Compound & System & Functional & Remark & Activation energy from the adsorbed reactant [eV] \\
\hline
the reaction RuO4* → RuO3* + O* on Ru(0001) precovered with 11.8 H per nm² & 1.02 nm² cell & RPBE//rev-vdW-DF2 & it may split as it lands & 0.32 \\